Computed values

Compound, Space group, System, Theory, Energy relative to the unstrained cell [meV/atom], Shear stress [GPa]
Al2In3ScN6, Cm, +3.6% shear strain between [100] and [010], PBEsol, 3.171, 2.097